Calculated properties

[r2SCAN] In4P3As [Pm], neutral In vacancy (site 8 of 8), 32-atom cell: mean outward NN displacement Δr around the defect = -0.188 Å, maximum change in position of a host atom = 0.273 Å
[r2SCAN] tetragonal SrY₂Sn₉ [P4/mmm, no. 123], neutral vacant Sn site (site 3 of 4), 24-atom cell: mean outward NN displacement Δr around the defect = -0.072 Å, maximum change in position of a host atom = 0.337 Å
[r2SCAN] tetragonal FePtPdNi [I4̄m2, no. 119], neutral Ni-on-Pd antisite defect, 32-atom cell: mean outward NN displacement Δr around the defect = -0.049 Å, maximum change in position of a host atom = 0.059 Å
[r2SCAN] monoclinic In₇GaP₆As₂ [Pm, no. 6], neutral In-on-P antisite defect (site 4 of 6), 32-atom cell: mean outward NN displacement Δr around the defect = 0.166 Å, maximum change in position of a host atom = 0.237 Å
[HSE06] monoclinic MgCrP₂O₇ [C2, no. 5], neutral vacant O site (site 4 of 4), 33-atom cell: mean outward NN displacement Δr around the defect = 0.121 Å, maximum change in position of a host atom = 1.162 Å
[r2SCAN] GaAl6PAs6 [R3m], neutral P-on-Al antisite (site 5 of 6), 42-atom cell: mean outward NN displacement Δr around the defect = 0.068 Å, maximum change in position of a host atom = 0.105 Å
[r2SCAN] rhombohedral Cd₄SnS₄Se [R3m, no. 160], neutral Cd-on-S antisite defect (site 1 of 4), 30-atom cell: mean outward NN displacement Δr around the defect = 0.176 Å, maximum change in position of a host atom = 0.205 Å
[PBEsol] rhombohedral Hf₂MnCo₃ [R3̄m, no. 166], neutral vacant Hf site, 24-atom cell: mean outward NN displacement Δr around the defect = -0.038 Å, maximum change in position of a host atom = 0.494 Å
[r2SCAN] tetragonal MgTaRh₂ [I4/mmm, no. 139], neutral vacant Mg site, 32-atom cell: mean outward NN displacement Δr around the defect = -0.035 Å, maximum change in position of a host atom = 0.107 Å
[r2SCAN] monoclinic SrAg₆Zn₆ [C2/m, no. 12], neutral vacant Zn site (site 1 of 3), 26-atom cell: mean outward NN displacement Δr around the defect = -0.001 Å, maximum change in position of a host atom = 0.148 Å
[r2SCAN] tetragonal BaMgIn₃ [I4mm, no. 107], neutral vacant In site (5-fold site), 25-atom cell: mean outward NN displacement Δr around the defect = -0.213 Å, maximum change in position of a host atom = 0.278 Å
[r2SCAN] monoclinic Al₅P₂AsSb₂ [Cm, no. 8], neutral vacant P site (site 1 of 2), 30-atom cell: mean outward NN displacement Δr around the defect = -0.352 Å, maximum change in position of a host atom = 1.273 Å
[r2SCAN] monoclinic CoAg₂CuSn₄ [P2/m, no. 10], neutral Co-on-Sn antisite defect (6-fold site), 32-atom cell: mean outward NN displacement Δr around the defect = -0.114 Å, maximum change in position of a host atom = 0.255 Å
[r2SCAN] Cd2SSe [I212121], neutral S vacancy (site 1 of 2), 32-atom cell: mean outward NN displacement Δr around the defect = -0.232 Å, maximum change in position of a host atom = 0.723 Å
[HSE06] monoclinic K₂NaGaI₄ [P2/m, no. 10], neutral Na-on-K antisite defect (site 1 of 2), 32-atom cell: mean outward NN displacement Δr around the defect = -0.149 Å, maximum change in position of a host atom = 0.171 Å
[r2SCAN] hexagonal Hf₃ZrNb₂N₆ [P6̄m2, no. 187], neutral vacant Hf site (site 2 of 2), 48-atom cell: mean outward NN displacement Δr around the defect = 0.087 Å, maximum change in position of a host atom = 0.087 Å
[r2SCAN] hexagonal Ti₅Co₃ [P6₃/mcm, no. 193], neutral vacant Ti site (8-fold site), 32-atom cell: mean outward NN displacement Δr around the defect = -0.089 Å, maximum change in position of a host atom = 0.357 Å
[r2SCAN] rhombohedral Y₈CuTe₄Se₃ [R3̄m, no. 166], neutral vacant Y site (next to 1 Cu, 2 Se and 3 Te), 32-atom cell: mean outward NN displacement Δr around the defect = -0.029 Å, maximum change in position of a host atom = 0.174 Å
[r2SCAN] trigonal Pt₇Cu₂ [P3̄1m, no. 162], neutral vacant Pt site (next to 6 Cu and 6 Pt), 27-atom cell: mean outward NN displacement Δr around the defect = -0.055 Å, maximum change in position of a host atom = 0.097 Å
[r2SCAN] orthorhombic Ga₃B₂As₅ [Imm2, no. 44], neutral vacant As site (next to 2 B and 2 Ga), 50-atom cell: mean outward NN displacement Δr around the defect = 0.008 Å, maximum change in position of a host atom = 0.572 Å
[r2SCAN] BaMg2Bi2 [I4/mmm], neutral Bi vacancy, 45-atom cell: mean outward NN displacement Δr around the defect = -0.063 Å, maximum change in position of a host atom = 0.248 Å
[r2SCAN+rVV10] triclinic Ta₂W₂Se₅Te₃ [P1, no. 1], neutral vacant W site (next to 3 Se and 3 Te), 24-atom cell: mean outward NN displacement Δr around the defect = 0.043 Å, maximum change in position of a host atom = 0.324 Å
[r2SCAN] Al5P3Sb2 [Imm2], neutral Al-on-P antisite (site 2 of 2), 50-atom cell: mean outward NN displacement Δr around the defect = 0.143 Å, maximum change in position of a host atom = 0.221 Å
[r2SCAN] tetragonal Zn₃GaO₄ [I4̄2m, no. 121], neutral vacant O site, 32-atom cell: mean outward NN displacement Δr around the defect = -0.268 Å, maximum change in position of a host atom = 0.429 Å
[PBEsol] tetragonal NiTaO₄ [I4₁md, no. 109], neutral vacant Ta site, 36-atom cell: mean outward NN displacement Δr around the defect = 0.115 Å, maximum change in position of a host atom = 0.179 Å
[r2SCAN] tetragonal LaRuGe₃ [I4mm, no. 107], neutral vacant Ge site (6-fold site), 25-atom cell: mean outward NN displacement Δr around the defect = -0.003 Å, maximum change in position of a host atom = 0.096 Å
[r2SCAN] cubic Fr₂NaAsBr₆ [Fm3̄m, no. 225], neutral vacant Fr site, 40-atom cell: mean outward NN displacement Δr around the defect = 0.056 Å, maximum change in position of a host atom = 0.083 Å
[r2SCAN] rhombohedral GaAl₃As₂Sb₂ [R3m, no. 160], neutral vacant Al site (site 3 of 3), 32-atom cell: mean outward NN displacement Δr around the defect = -0.232 Å, maximum change in position of a host atom = 0.242 Å
[r2SCAN] orthorhombic ordered Sc₀.₅In₀.₅N [Pmmm, no. 47], neutral vacant In site (site 1 of 2), 24-atom cell: mean outward NN displacement Δr around the defect = 0.125 Å, maximum change in position of a host atom = 0.155 Å
[HSE06] hexagonal BaHSI [P6₃mc, no. 186], neutral vacant H site, 32-atom cell: mean outward NN displacement Δr around the defect = 0.028 Å, maximum change in position of a host atom = 0.035 Å
[r2SCAN] PtCu6 [R-3m], neutral Cu vacancy (site 1 of 3), 28-atom cell: mean outward NN displacement Δr around the defect = -0.047 Å, maximum change in position of a host atom = 0.204 Å
[r2SCAN] cubic LaOs₄As₁₂ [Im3̄, no. 204], neutral vacant Os site, 34-atom cell: mean outward NN displacement Δr around the defect = -0.014 Å, maximum change in position of a host atom = 0.032 Å